Relaxed structures from a DFT study of an N vacancy near the interface of Al2SiO5 on GaN(0001)

They can include metastable forms and reference structures, such as a clean host or a free molecule. Learned potentials proposed many of the starting structures, and made any amorphous part.

A periodic cell (Al60Ga150H8N149O152Si30, charge -1), relaxed in HSE06:
549
Lattice="11.037 11.47 0 -11.92 11.47 0 0.5053 -0.5656 23.5528" pbc="T T T"
N 0.997 10.148 0.045
N -8.332 12.403 0.044
N 3.148 12.411 0.016
N 0.469 1.67 0.069
N 2.696 3.972 0.106
N -3.397 5.566 0.079
N -1.19 7.86 0.081
N -4.239 8.613 0.058
N 7.233 8.61 0.06
N -10.484 10.144 0.054
N -2.095 10.88 0.089
N 9.38 10.875 0.087
N 0.018 13.14 0.056
N 2.255 15.454 0.077
N -3.85 17.03 0.092
N -1.641 19.324 0.08
Ga -7.842 7.543 0.54
Ga -3.458 12.201 0.507
Ga 8.019 12.204 0.499
Ga -6.534 12.971 0.506
Ga 4.953 12.98 0.469
Ga 7.137 15.215 0.54
Ga 1.422 5.309 0.648
Ga -1.601 6.02 0.628
Ga -4.782 6.833 0.63
Ga 3.638 7.551 0.557
Ga -5.629 9.841 0.571
Ga 5.844 9.84 0.574
Ga -8.661 10.564 0.604
Ga 2.82 10.571 0.59
Ga -4.349 15.209 0.558
Ga -7.411 15.995 0.597
Ga 4.069 15.997 0.572
Ga 0.975 16.78 0.629
Ga -2.051 17.483 0.627
Ga -5.23 18.303 0.645
Ga -0.792 3.01 0.655
Ga 0.592 8.349 0.677
Ga -2.54 9.093 0.737
Ga -11.813 11.387 0.728
Ga -0.327 11.388 0.729
Ga -9.677 13.67 0.704
Ga 1.794 13.681 0.666
Ga -1.237 14.48 0.651
Ga 0.142 19.809 0.667
Ga -2.99 20.558 0.739
N 4.983 12.938 2.434
N -3.868 3.756 2.505
N -7.864 7.572 2.534
N 3.617 7.584 2.549
N -5.628 9.889 2.535
N 5.838 9.89 2.535
N 2.766 10.646 2.539
N -3.44 12.162 2.49
N 8.032 12.166 2.479
N -6.518 12.921 2.487
N -4.322 15.216 2.525
N 4.072 15.984 2.538
N -0.786 2.987 2.598
N 1.43 5.305 2.594
N -1.643 6.055 2.579
N -4.751 6.821 2.584
N 0.575 8.356 2.607
N -8.721 10.624 2.563
N -11.826 11.385 2.643
N -0.331 11.383 2.644
N -9.626 13.668 2.626
N 1.834 13.694 2.577
N -1.233 14.457 2.594
N -7.409 15.979 2.565
N 0.98 16.783 2.576
N -2.099 17.517 2.581
N -5.202 18.29 2.599
N 0.114 19.813 2.597
N -2.525 9.112 2.651
N -2.984 20.576 2.653
Ga 3.216 12.444 3.125
Ga 5.401 14.716 3.144
Ga -2.569 2.475 3.175
Ga 2.752 4.005 3.207
Ga -0.333 4.775 3.224
Ga -3.425 5.538 3.185
Ga -6.53 6.3 3.169
Ga 4.939 6.304 3.189
Ga 1.888 7.075 3.25
Ga -1.191 7.833 3.246
Ga -4.314 8.603 3.213
Ga 7.139 8.607 3.228
Ga -7.395 9.347 3.182
Ga 4.064 9.372 3.21
Ga -10.476 10.123 3.244
Ga -2.108 10.906 3.247
Ga 9.346 10.904 3.233
Ga -5.195 11.663 3.179
Ga 6.271 11.666 3.165
Ga -8.271 12.4 3.204
Ga 0.092 13.178 3.249
Ga -3.007 13.944 3.183
Ga -6.086 14.706 3.173
Ga 2.309 15.485 3.178
Ga -0.778 16.243 3.218
Ga -3.88 17.003 3.194
Ga 1.441 18.544 3.235
Ga -1.654 19.294 3.243
Ga 0.528 1.706 3.258
Ga 1.037 10.139 3.273
N 3.228 12.538 5.023
N -2.555 2.464 5.129
N -3.416 5.542 5.139
N -6.525 6.31 5.125
N 4.934 6.304 5.144
N -7.4 9.359 5.144
N -5.182 11.656 5.14
N 6.275 11.653 5.123
N -2.991 13.935 5.137
N -6.085 14.704 5.13
N 5.416 14.742 5.096
N 2.302 15.504 5.13
N -3.88 16.999 5.15
N 0.539 1.694 5.2
N 2.744 3.987 5.162
N -0.333 4.759 5.167
N 1.871 7.06 5.186
N -1.19 7.842 5.185
N -4.307 8.604 5.164
N 7.127 8.61 5.181
N 4.029 9.398 5.173
N -10.491 10.127 5.189
N 1.057 10.146 5.221
N -2.077 10.895 5.193
N 9.359 10.891 5.176
N -8.281 12.401 5.161
N 0.103 13.166 5.19
N -0.778 16.234 5.162
N 1.423 18.551 5.178
N -1.665 19.306 5.188
Ga 4.969 12.965 5.736
Ga 0.088 -0.09 5.833
Ga 2.314 2.207 5.815
Ga -0.794 2.976 5.789
Ga -3.869 3.753 5.761
Ga 4.509 4.517 5.779
Ga 1.434 5.273 5.804
Ga -1.648 6.05 5.784
Ga -4.762 6.809 5.766
Ga 6.695 6.807 5.779
Ga -7.835 7.576 5.794
Ga 3.631 7.599 5.818
Ga 0.583 8.363 5.846
Ga -2.534 9.105 5.807
Ga 8.9 9.104 5.805
Ga -5.64 9.87 5.792
Ga 5.776 9.881 5.83
Ga -8.721 10.62 5.821
Ga -3.412 12.156 5.805
Ga 8.028 12.159 5.793
Ga -6.517 12.925 5.783
Ga 1.877 13.719 5.769
Ga -1.222 14.443 5.789
Ga -4.319 15.206 5.772
Ga 4.074 15.996 5.754
Ga 0.988 16.758 5.791
Ga -2.108 17.507 5.78
Ga 0.104 19.819 5.83
Ga 2.815 10.824 5.913
Ga -0.289 11.369 5.873
N -0.796 2.954 7.738
N -3.878 3.733 7.712
N 4.504 4.484 7.73
N 1.425 5.231 7.749
N -1.656 6.019 7.725
N -4.774 6.798 7.717
N 6.691 6.787 7.728
N -7.84 7.565 7.739
N -5.649 9.863 7.744
N 8.027 12.136 7.74
N -6.523 12.912 7.73
N 4.967 12.961 7.679
N 1.854 13.71 7.735
N -1.211 14.423 7.738
N -4.313 15.189 7.725
N 4.061 15.992 7.706
N 0.991 16.752 7.736
N -2.094 17.497 7.721
N 2.304 2.18 7.782
N 3.624 7.504 7.753
N 0.544 8.286 7.781
N -2.539 9.085 7.76
N 8.88 9.086 7.756
N 5.676 9.856 7.787
N -8.735 10.605 7.785
N -0.227 11.296 7.84
N 11.11 11.361 7.796
N -3.382 12.134 7.755
N 0.106 19.826 7.782
Ga 3.169 12.279 8.117
Ga -3.433 5.524 8.304
Ga 6.225 11.645 8.331
Ga -5.176 11.653 8.346
Ga 5.372 14.718 8.341
Ga -0.764 16.214 8.348
Ga -3.875 16.998 8.307
Ga 0.515 1.681 8.39
Ga -2.564 2.454 8.365
Ga 2.752 3.98 8.392
Ga -0.339 4.736 8.357
Ga -6.536 6.282 8.389
Ga 4.934 6.26 8.406
Ga 1.87 7.014 8.401
Ga -1.206 7.803 8.374
Ga -4.316 8.578 8.361
Ga 7.073 8.59 8.366
Ga -7.407 9.324 8.424
Ga -2.052 10.843 8.434
Ga 9.325 10.857 8.421
Ga -8.272 12.378 8.408
Ga 0.113 13.127 8.38
Ga -2.969 13.93 8.375
Ga -6.092 14.701 8.363
Ga 2.314 15.472 8.373
Ga 1.438 18.528 8.383
Ga -1.674 19.29 8.359
Ga 3.798 9.29 8.549
Ga -10.497 10.131 8.469
Ga 1.216 9.982 8.579
N -3.416 5.526 10.231
N 3.18 12.305 10.231
N -3.848 17.001 10.233
N -2.544 2.472 10.327
N -0.321 4.727 10.309
N 1.889 7.018 10.345
N -1.174 7.784 10.32
N -4.338 8.553 10.3
N 7.135 8.551 10.304
N -5.204 11.682 10.27
N 6.255 11.674 10.255
N 0.061 13.137 10.347
N -2.964 13.949 10.336
N -6.101 14.713 10.311
N 5.359 14.717 10.288
N 2.297 15.446 10.344
N -0.752 16.212 10.3
N 1.451 18.509 10.317
N -1.62 19.269 10.296
N 0.497 1.673 10.355
N 2.737 3.976 10.361
N 4.936 6.224 10.367
N -7.409 9.287 10.377
N -2.168 10.841 10.412
N 9.298 10.846 10.4
N -8.279 12.368 10.378
N 4.493 17.715 10.35
N 4.083 9.24 10.495
N -10.506 10.157 10.483
N 0.95 10.13 10.625
Ga -3.898 3.771 10.841
Ga -1.658 6.011 10.85
Ga 1.869 13.611 10.812
Ga -2.09 17.493 10.842
Ga 2.282 2.18 10.882
Ga -4.765 6.762 10.881
Ga 6.712 6.76 10.883
Ga -5.632 9.87 10.895
Ga 5.838 9.864 10.912
Ga 7.974 12.167 10.95
Ga -6.514 12.918 10.938
Ga 4.916 12.904 10.862
Ga -4.317 15.247 10.851
Ga 0.994 16.746 10.945
Ga 0.134 19.776 10.935
Ga -0.793 2.98 10.97
Ga 4.497 4.476 11.041
Ga 1.424 5.265 10.963
Ga 0.577 8.281 10.994
Ga -2.568 9.002 11.002
Ga 8.899 9.004 10.991
Ga 11.032 11.39 11.04
Ga -3.473 12.173 10.957
Ga -1.204 14.458 10.961
Ga 4.05 15.956 11.021
Ga -8.668 10.577 11.106
Ga 2.807 10.564 11.125
Ga -0.434 11.384 11.065
Ga 3.193 18.977 11.099
Ga 3.638 7.472 11.151
H -2.483 8.635 12.491
H -2.894 20.131 12.482
O -5.48 10.322 12.61
O 6.051 10.36 12.611
O 2.226 2.071 12.744
O -3.926 3.814 12.692
O -1.696 5.64 12.696
O -4.63 6.402 12.671
O 4.985 13.273 12.747
O 1.813 13.51 12.698
O -4.352 15.291 12.7
O -2.129 17.13 12.69
O -5.074 17.865 12.671
O 0.508 19.648 12.747
O 0.994 8.105 12.811
O 7.896 12.55 12.821
O -3.587 12.553 12.829
O -6.471 13.28 12.799
O 0.742 16.92 12.849
O -0.399 0.359 12.897
O -0.389 3.131 12.881
O 4.146 4.138 12.916
O 1.174 5.413 12.867
O 3.565 7.005 12.924
O -8.193 10.446 12.878
O 3.326 10.543 12.902
O -0.851 11.86 12.907
O -0.794 14.627 12.871
O 3.713 15.632 12.898
O 3.119 18.543 12.88
Al -4.818 13.729 13.414
Al 6.639 13.711 13.386
Al 0.609 1.759 13.509
Al -0.352 4.803 13.485
Al -3.296 5.41 13.494
Al 0.19 13.239 13.49
Al -0.779 16.297 13.476
Al -3.728 16.892 13.495
Al -8.062 13.709 13.601
Al 3.419 13.701 13.577
Al 2.114 6.644 13.788
Al 1.713 18.113 13.777
Al -2.42 11.67 13.882
Al 9.053 11.656 13.874
O -3.335 10.102 14.005
O 8.153 10.087 14.02
Si -5.02 10.075 14.093
Si 6.467 10.071 14.096
Si 0.567 8.802 14.212
Si 0.113 20.275 14.18
Al -5.109 7.043 14.272
Al 6.349 7.031 14.269
Si 4.256 4.768 14.438
O -10.145 10.188 14.447
O 1.362 10.18 14.447
Si -8.615 10.796 14.374
Si 2.876 10.83 14.397
Si 3.843 16.233 14.426
O -0.974 8.897 14.459
O -1.42 20.319 14.491
O -3.337 7.036 14.605
O -5.515 8.645 14.629
O 5.948 8.639 14.605
O -8.471 12.363 14.646
O -3.797 18.497 14.61
O 3.002 12.403 14.697
O 5.541 5.597 14.832
Al -2.635 8.638 14.828
Al 8.835 8.621 14.846
O 5.119 17.075 14.823
O -2.742 4.478 14.884
O -3.164 15.95 14.872
O 2.931 5.498 15.111
O 1.145 7.525 15.122
O -4.813 13.873 15.087
O 6.647 13.856 15.061
O -7.837 14.721 15.134
O 3.668 14.721 15.11
O 2.513 16.969 15.086
O 0.727 18.997 15.069
O 0.778 1.707 15.183
O -5.44 11.182 15.158
O 6.05 11.166 15.174
O 0.349 13.169 15.165
O -0.294 5.231 15.261
O -0.731 16.722 15.254
O -2.211 12.236 15.463
O 9.273 12.229 15.451
O -7.922 10.282 15.832
O 3.563 10.301 15.849
Si -1.719 4.752 16.022
Si -2.156 16.233 16.021
O -2.849 9.234 16.405
O 8.614 9.218 16.418
Al -0.334 18.225 16.422
Al 0.092 6.744 16.458
Al 1.083 0.83 16.572
Al -6.305 11.097 16.64
Al 0.637 12.313 16.573
Si -5.247 13.909 16.582
Si 6.24 13.899 16.564
Al 5.181 11.085 16.654
Al 3.217 13.836 16.696
Al -8.285 13.872 16.741
O -1.378 3.362 16.841
O -6.609 12.987 16.839
O 4.882 12.973 16.836
O -10.696 10.585 16.881
O 0.777 10.592 16.881
O -1.822 14.847 16.851
O 1.3 14.983 16.942
Al 2.327 16.49 16.943
O 1.77 3.499 16.957
Al 2.772 5.036 16.964
O -1.772 6.106 16.956
Al -2.433 12.834 17.009
Al 9.057 12.83 16.999
O -2.222 17.584 16.952
O 6.15 15.347 17.212
O -5.328 15.356 17.234
O -9.216 12.451 17.303
O 2.256 12.458 17.317
O 1.46 6.168 17.44
O -0.311 8.155 17.412
Al -8.811 10.636 17.381
Al 2.663 10.647 17.398
O 1.03 17.647 17.407
O -0.741 19.623 17.391
O -4.143 13.088 17.539
O 7.347 13.086 17.525
Al 0.23 3.238 17.679
O 3.888 6.609 17.704
O -4.761 6.765 17.748
Al -0.221 14.72 17.693
O 3.553 15.329 17.717
O 3.456 18.072 17.688
O 3.997 3.881 17.753
O 6.708 6.773 17.755
Si -3.323 9.699 17.818
Si 8.153 9.694 17.831
O -4.932 10.134 17.762
O 6.543 10.129 17.775
O -0.168 1.387 17.869
O -0.617 12.868 17.872
Si 0.402 9.432 17.97
Si -0.032 20.894 17.966
Al -3.04 6.731 18.229
O -9.44 9.051 18.182
O 2.031 9.056 18.19
O -7.255 10.796 18.202
O 4.221 10.8 18.217
O -2.545 11.188 18.222
O 8.937 11.182 18.224
Al -3.487 18.202 18.226
Al 1.979 18.785 18.439
Si -6.158 6.886 18.522
Si 5.315 6.891 18.536
Al 2.409 7.32 18.458
Al -6.374 15.548 18.605
Al 5.098 15.539 18.58
O -3.024 8.443 18.805
O 8.455 8.438 18.817
O -0.159 4.103 19.128
Al -6.028 10.049 19.208
Al 5.446 10.051 19.22
O -0.225 10.209 19.202
Al -1.167 11.628 19.245
Al 10.317 11.619 19.245
O -0.607 15.574 19.152
O -0.661 21.668 19.2
O -2.63 5.314 19.273
O -6.502 8.297 19.265
O 4.969 8.299 19.281
O -3.084 16.784 19.273
O -2.305 2.547 19.45
Al -4.386 13.206 19.4
Al 7.104 13.207 19.39
O -2.76 14.019 19.461
O 4.922 17.041 19.544
O 5.367 5.58 19.562
O 5.76 14.292 19.635
Si -1.698 4.09 19.652
O -5.73 14.289 19.654
Si -2.154 15.562 19.662
O -4.819 11.555 19.979
O 6.668 11.557 19.98
O 1.626 18.439 20.046
O 2.069 6.966 20.066
O -0.785 0.904 20.895
O -1.235 12.38 20.896
O -6.127 10.019 21.071
O 5.359 10.02 21.075
O 1.421 2.577 21.331
O -1.329 3.816 21.279
O 2.324 4.734 21.334
O -2.084 7.311 21.322
O 8.041 9.839 21.346
O -10.176 11.101 21.317
O 1.3 11.103 21.308
O 7.232 13.472 21.336
O 0.978 14.048 21.317
O -1.789 15.29 21.289
O 1.874 16.21 21.311
O -2.53 18.773 21.322
O -5.127 7.498 21.356
O 6.351 7.493 21.361
O -8.556 9.041 21.38
O 2.928 9.052 21.373
O -3.445 9.846 21.352
O -4.258 13.46 21.352
O -7.314 14.095 21.431
O 4.172 14.124 21.406
Al -2.033 2.15 21.528
Al -5.817 5.88 21.511
Al 5.658 5.878 21.528
O 0.296 6.037 21.495
Si 2.41 6.365 21.514
O 4.045 6.686 21.518
Al -6.873 8.44 21.545
Al 4.606 8.44 21.543
O 0.235 8.655 21.465
Si -4.726 10.796 21.482
Si 6.764 10.793 21.477
Al -2.484 13.621 21.537
Si -5.683 14.412 21.527
Si 5.806 14.427 21.505
O -5.234 15.955 21.515
O 6.262 15.968 21.493
O -0.146 17.511 21.487
Si 1.965 17.839 21.496
O 3.604 18.156 21.505
O -0.212 20.126 21.473
Al 0.47 4.242 21.611
Al 0.021 15.713 21.593
Al -3.55 8.134 21.715
Al 7.926 8.129 21.717
Al 0.833 0.997 21.767
Al 3.05 3.216 21.816
Si -9.96 9.596 21.834
Si 1.52 9.6 21.827
Al 0.388 12.469 21.757
Al 2.609 14.696 21.79
Si -0.599 7.326 21.88
Si -1.046 18.794 21.879
H -2.929 5.02 22.614
H -1.583 10.234 22.625
H 9.89 10.226 22.624
H -7.879 11.841 22.579
H 3.598 11.839 22.551
H -3.388 16.479 22.627
N 6.744 11.133 23.242
N -4.742 11.132 23.255
N -2.006 1.94 23.425
N 2.315 6.535 23.388
N -2.456 13.409 23.434
N -5.606 14.167 23.43
N 5.879 14.179 23.402
N 1.872 18.006 23.372
N 0.215 4.18 23.536
N -6.002 5.729 23.53
N 5.47 5.726 23.548
N -6.848 8.749 23.504
N 4.63 8.749 23.498
N -0.233 15.65 23.525
